Lu$_{3}$NiRh$_{2}$ in P4/mmm, (1 0 3)-oriented surface | RPBE | O adsorption energy (RPBE) -1.82 eV | N adsorption energy (RPBE) -1.30 eV | RPBE adsorption energy difference E$_{ads}$(N) − E$_{ads}$(O) 0.53 eV
LaCu$_{6}$Ti$_{8}$O$_{24}$ in Pm$\bar{3}$, (1 0 0)-oriented surface, slab: large | RPBE | O adsorption energy (RPBE) 2.85 eV | ΔE$_{ads}$(OOH) at the RPBE level 4.27 eV | ΔE_O* − ΔE_OOH* from RPBE -1.42 eV
Mg$_{4}$MnRh$_{6}$P$_{6}$ in Im$\bar{3}$m, (1 1 1)-oriented surface | RPBE | O adsorption energy (RPBE) -0.19 eV | ΔE$_{ads}$(CO) at the RPBE level -1.14 eV | ΔE_O* − ΔE_CO* from RPBE 0.95 eV
Fe2Pd5Pt2 in C2/m, (001) surface, slab: large | RPBE | O adsorption energy (RPBE) 1.75 eV
Fe3Ga2 in R-3m, (0001) surface | RPBE | O adsorption energy (RPBE) -0.11 eV
TlRh$_{3}$O$_{6}$ in Cmcm, (0 0 1)-oriented surface, slab: large | RPBE (remark: relaxed again to a volume 10% larger than its try's) | O adsorption energy (RPBE) 3.20 eV
Co$_{4}$NiPt in C2, (0 0 1)-oriented surface, slab: large | RPBE | O adsorption energy (RPBE) 0.98 eV
KRh$_{3}$O$_{6}$ in P6$_{3}$/m, (0001)-oriented surface | RPBE | O adsorption energy (RPBE) 3.27 eV